Computed values

r2SCAN meta-GGA gives Ho(SeO3)F (P21/c) a C46 of -4.6 GPa.